Computed values

formula & space group & case & method & remark & result & experimental value \\
\hline
NaAs & P2$_{1}$2$_{1}$2$_{1}$ & - & r2SCAN+rVV10 & - & incompressibility 27 GPa & - \\
YMn2Si2 & I4/mmm, tetragonal & - & r2SCAN meta-GGA & - & incompressibility 128 GPa & - \\
FeCo$_{4}$Al$_{3}$ & Im$\bar{3}$m & - & r2SCAN, Reuss's bound at 300 K & - & B$_{R}$ (300 K, r2SCAN) 184.9 GPa & - \\
Cu$_{2}$SiTe$_{3}$(001) surface & Cc & - & r2SCAN+rVV10 & may be polar & surface energy γ 0.52 J/m^2 & - \\
La$_{5}$As$_{4}$S & Immm & - & r2SCAN meta-GGA & - & incompressibility 72 GPa & - \\
Mg3Te2Se & Cmc21 & temperature: 300 & Boltzmann equation in r2SCAN+rVV10 & - & mean κ$_{lat}$ at T = 300 K obtained by solving the phonon Boltzmann equation with r2SCAN force constants 7.68 W/(m·K); lattice thermal conductivity along the least conductive direction at 300 K (BTE, r2SCAN) 6.97 W/(m·K); max-to-min anisotropy ratio of the phonon thermal conductivity at 300 K from r²SCAN BTE calculations 1.26; mean phonon Γ/ω at 300 K (r2SCAN BTE) 0.83 %; off-diagonal fraction κ$_{OD}$/κ$_{L}$ at 300 K (BTE, r2SCAN) 1.06 % & - \\
CaAl2O4 & Fd-3m & (311) surface & r2SCAN meta-GGA & perhaps lowered by a distortion & surface energy γ 0.97 J/m^2 & - \\
Sr$_{2}$Ti$_{6}$O$_{11}$N$_{2}$ & C2/m & - & r2SCANh & - & ε$_{s}$ 58.2 & - \\
LiGaTeS & I2$_{1}$2$_{1}$2$_{1}$ & - & r2SCAN+rVV10 & - & net spin moment 0.00 μ_B/atom & - \\
sodalite-type Cd$_{4}$Al$_{6}$O$_{12}$S & - & - & Boltzmann equation in r2SCAN & - & mean phonon Γ/ω at 300 K (r2SCAN BTE) 1.20 % & - \\
LaSnSbO6 & P312, trigonal & - & a fit to the RPA's screening (on r2SCAN's bands) & - & range-separation parameter 1.40 Å⁻¹ & - \\
B1 CaPo & - & - & HSE06 hybrid DFT & - & highest Γ-point phonon frequency without LO–TO splitting (HSE06) 142 cm⁻¹; HSE06 I$_{IR}$ of the most intense line 492 km/mol per formula unit; total IR intensity per unit volume (HSE06) 7.04 km/mol per Å³; HSE06 intensity of the strongest IR band as a share of the total IR intensity 100 %; wavenumber of the most intense infrared band calculated with HSE06 142 cm⁻¹ & - \\
Cu$_{2}$MgSnTe$_{4}$ & I$\bar{4}$2m & - & r2SCAN meta-GGA & - & phonon thermal conductivity κ$_{ph}$ in the direction where it is highest, from the Boltzmann equation with r2SCAN at 300 K 6.40 W/(m·K) & - \\
Mo$_{2}$O$_{3}$ & R$\bar{3}$c & - & HSE06, on the structure from r2SCAN+U & - & high-frequency dielectric constant ε$_{∞}$ 6.88 & - \\
CuTi$_{2}$O$_{5}$ & C2/c & - & r2SCAN+U & - & maximum local magnetic moment 0.71 μB; μ$_{0M}$ 0.00 T; E(lowest non-FM order) − E(FM) -13 meV per magnetic atom & - \\
RbIn$_{2}$As$_{2}$ & P6$_{3}$/mmc & - & r2SCAN+rVV10 & - & shear modulus of elasticity 19 GPa; elastic modulus 48 GPa & - \\
Ti4MoN4 & I4/m & - & r2SCAN meta-GGA & - & smallest principal value of the phonon-limited resistivity tensor at 300 K 25.05 μΩ-cm & - \\
LaCu4Al & Cmmm & - & r2SCAN meta-GGA & - & calculated VBM–CBM gap 0.00 eV & - \\
Ba$_{3}$ZnTiWO$_{9}$ & P6$_{3}$mc & - & r2SCANh & - & high-frequency dielectric constant ε$_{∞}$ 4.17; min. optical phonon freq. (Γ point) 46 cm⁻¹; ω$_{max}$(Γ) with LO–TO splitting 846 cm⁻¹ & - \\
Ni(BF$_{4}$)F & C2/c & - & r2SCAN meta-GGA & - & net spin moment 0.00 μ_B/atom & - \\
LiCu$_{2}$PS$_{4}$ & I$\bar{4}$2m & - & HSE06 hybrid DFT & - & calculated VBM–CBM gap 2.95 eV & - \\
PbGeS$_{3}$ & P2$_{1}$/c & - & r2SCAN+rVV10 & - & calculated VBM–CBM gap 2.14 eV & band gap = 2.57 eV (monoclinic) \\
CuGa$_{5}$Se$_{4}$S$_{4}$ & P$\bar{4}$2m & - & r2SCAN+rVV10 & - & net spin moment 0.00 μ_B/atom & - \\
BaH(OH) & P4/nmm & (110) surface & r2SCAN meta-GGA & - & surface energy γ 0.44 J/m^2 & - \\
Lu3CO2 & C2/c & (10-1) surface & r2SCAN meta-GGA & - & work function φ 2.56 eV & - \\
SrPt$_{2}$(311) surface & Fd$\bar{3}$m & - & r2SCAN+rVV10 & - & surface energy γ 1.46 J/m^2 & - \\
Ba$_{4}$ZnO & Cmcm & - & r2SCAN meta-GGA & - & E$_{form}$ -0.96 eV/atom & - \\
Ta$_{3}$Al & Cmcm & element: Al & r2SCAN meta-GGA & - & average Al 2p3/2 screening shift 0.37 eV & - \\
GeMoO$_{4}$ & C2/m & - & DFT (PBEsol) & - & ρ 6.34 g/cm³; energy above the convex hull of competing phases 30 meV per atom; DOS at the Fermi level 0.19 per eV per atom & - \\
MnMoN$_{2}$ & Pbcm & - & r2SCAN meta-GGA & - & ρ 7.39 g/cm³; energy above the convex hull of competing phases 11 meV per atom; cohesive energy per atom 5.24 eV/atom & - \\
BiSbS$_{3}$ & Pnma & - & HSE06 with spin-orbit coupling, on the junction's k-mesh & - & calculated SOC-included band gap of the junction's host crystal 1.37 eV & - \\
Fe$_{2}$Al$_{3}$Si & Fd$\bar{3}$m & - & r2SCAN meta-GGA & - & shear modulus of elasticity 94 GPa; elastic modulus 229 GPa & - \\